When a neutral S vacancy (site 2 of 4) in a sheet of Hf3PtS8 (36-atom cell) is calculated with HSE06, the E_vac − E_VBM is 6.39 eV.